Within r²SCAN+rVV10//rev-vdW-DF2, atomic O adlayer on Al/Rh-terminated RhAl(110) (in-plane cell area 1.01 nm²) (remark: not checked against measurements; the surface itself rearranges) is found to have an E_form per adsorbate (mean, 8.9 nm⁻², O2(g) reference) of -3.14 eV, an E_form per adsorbate (mean, 9.9 nm⁻², O2(g) reference) of -3.10 eV and an E_form per adsorbate (mean, 11.9 nm⁻², O2(g) reference) of -2.94 eV.